| Compound | Space group | Method | Volume [Å³/atom] |
|---|---|---|---|
| hexagonal CuTi₃N | P6₃/mmc, No. 194 | PET-OMat-S (machine-learned potential) | 14 |